At the HSE03 level, Pb3SnS4 (No. 12) shows a calculated minimum vertical band gap of 0.399 eV.